When the tetragonal ZnRh₅Fe₄(110) surface (P4/mmm) (4.2 Å thick film) is calculated with HSE06 (remark: doubtful: it includes the strain energy of another functional's geometry), the surface energy is 2.10 J/m2. We ran r2SCAN on the point defect Nb(Ta) in cubic Co₄FeTa (F4̄3m) (1 in every 4 substituted) and found that its substitution energy is 0.13 eV. When the (10-11) surface of In2Te3 (R-3c) (6.1 Å film) is calculated with PBEsol, the surface energy is 0.16 J/m2. When tetragonal TaNiO₄ (I4₁md) is calculated with GW (G0W0@r2SCAN), the theoretical band gap is 1.80 eV. When the orthorhombic Sn₂PbS₂Se(001) surface (Cmc2₁) (8.8 Å thick film) is calculated with HSE06, the theoretical smallest direct gap is 1.409 eV. When W substituting for Mo in Nb2Mo2AlC3 (P63/mmc) (25% W) is calculated with r2SCAN, the density of states within about 0.4 eV of the Fermi level is 0.443 states/eV per atom. We ran PBEsol on the neutral point defect Liᵢ in YbCrO₃ orthochromite (relative to the pure elements, supercell of 40 atoms) and found that its defect formation energy is 1.55 eV. When a neutral Ga-on-As antisite (site 3 of 3) in In3GaP2As2 (P-4m2) (32-atom cell) is calculated with r2SCAN+D3(BJ)-ATM (remark: doubtful: the moment doesn't fit the electron count, so bands are partly filled on this k-mesh), the net spin moment of the cell is 1 μB and the largest spin moment on one atom is 0.184 μB. When tetragonal AlFe₅Mn₂ (I4/mmm) is calculated with MACE-MPA-0 (machine-learned potential), the elastic constant C44 is 136.0 GPa, the Poisson's ratio (Hill average) is 0.282, the longitudinal speed of sound in a polycrystal is 5.613 km/s, the transverse speed of sound in a polycrystal is 3.091 km/s and the elastic Debye temperature is 454.7 K. When the hexagonal Ba₂Li₂PSb(112̄0) surface (P6̄m2) (7.0 Å thick film) is calculated with PBEsol, the surface energy is 0.73 J/m2. We ran MS-B86bl on the point defect Se(N) (site 1 of 2) in cubic trizinc dinitride (Zn₃N₂) (Ia3̄) (1 in every 16 substituted) and found that its theoretical gap between filled and empty levels is 0.000 eV. When Ca2AgGa5 (P21/m) is calculated with PBEsol, the density of states within about 0.4 eV of the Fermi level is 0.311 states/eV per atom. When the (010) facet of orthorhombic silver indium ditelluride (AgInTe₂) (Pna2₁) (13.6 Å thick film) is calculated with r2SCAN+D3(BJ)-ATM, the ionization energy is 5.29 eV. When tetragonal RhMnTiHf (P4mm) is calculated with r2SCAN, the density of states within about 0.2 eV of the Fermi level is 0.226 states/eV per atom and the mean Fermi velocity is 3.951 10⁵ m/s. When the (010) surface of LaAu3As2 (P-1) (14.1 Å film) is calculated with HSEsol, the theoretical band gap is 0.00 eV. We ran PBEsol on the point defect Sc(Sr) in trigonal Al₃Sr₃Ge₂SbO₁₄ (P321) (1 in every 6 substituted) and found that its substitution energy is 1.47 eV. When Mo substituting for W in TiWP2 (P-3m1) (1 in 9) is calculated with PBEsol, the density of states within about 0.4 eV of the Fermi level is 0.447 states/eV per atom. When the neutral point defect V(Ba) (15-fold site) in monoclinic YBa₂B₂O₆Cl (P2₁/m) (48-atom host supercell) is calculated with r2SCAN (remark: doubtful), the net spin moment of the cell is 0.000 μB. When the (11-20) surface of BaCa2Mg2In2 (R-3m) (12.7 Å film) is calculated with PBEsol, the work function is 3.38 eV. We ran TASK on the point defect S(Se) (4-fold site) in monoclinic Cr₂CaSe₄ (P2/m) (1 in every 16 substituted) and found that its net spin moment of the cell is 24 μB and its largest spin moment on one atom is 3.183 μB. We ran rVV10 on the tetragonal Al₂AuZr₂(100) surface (P4/mbm) (19.7 Å thick film) and found that its density of states within about 0.2 eV of the Fermi level is 0.525 states/eV per atom. When the (100) surface of TiPdAu (I4mm) (8.3 Å film) is calculated with HSE06, the density of states within about 0.2 eV of the Fermi level is 0.477 states/eV per atom. We ran PET-OMat-S (machine-learned potential) on monoclinic Tl₄Sc₂InLuSe₈ (C2/m) and found that its transverse speed of sound in a polycrystal is 1.769 km/s and its elastic Debye temperature is 194.2 K. We ran HSE06 on Ba substituting for La in LaPbO2Cl (P21/m) (1 in 6) and found that its theoretical widest gap near the Fermi level is 3.446 eV, its theoretical gap between filled and empty levels is 0.849 eV, its net spin moment of the cell is 1 μB and its largest spin moment on one atom is 0.260 μB. We ran AM05 on the point defect Ni(Cu) in cubic GaCu₄La (F4̄3m) (1 in every 16 substituted) (remark: doubtful: it includes the strain energy of another functional's geometry) and found that its substitution energy is 0.04 eV. When the neutral point defect V(N) (site 1 of 5) in trigonal Nb₄Hf₂CN₅ (P3m1) (48-atom host supercell) is calculated with r2SCAN, the mean outward shift of the defect site's first shell of neighbours is 0.002 Å and the largest shift of a host atom is 0.079 Å. We ran BEEF-vdW on the point defect Br(S) (next to 1 Hf and 2 Zr) in a sheet of TaZrHfS₆ (1 in every 18 substituted) and found that its substitution energy is 0.01 eV. We ran r2SCAN+D3(BJ)-ATM+SOC on the orthorhombic Al₅CuPtSr(010) surface (Imm2) (10.9 Å thick film) and found that its density of states within about 0.2 eV of the Fermi level is 0.349 states/eV per atom. We ran HSE06 on the tetragonal PtRh₂(110) surface (I4/mmm) (9.5 Å thick film) and found that its work function is 5.40 eV. We ran PBEsol on tetragonal Zn₂CuTa (P4/mmm) and found that its lowest optical phonon at the zone centre (negative if imaginary) is 111.9 cm⁻¹. When the orthorhombic PdPtLa₂Mg₄(010) surface (Amm2) (4.3 Å thick film) is calculated with r2SCAN (remark: doubtful), the density of states within about 0.2 eV of the Fermi level is 0.548 states/eV per atom. When tetragonal ZnCdMgO₃ (P4̄m2) is calculated with HSE06, the theoretical widest gap near the Fermi level is 2.268 eV and the theoretical gap between filled and empty levels is 2.268 eV.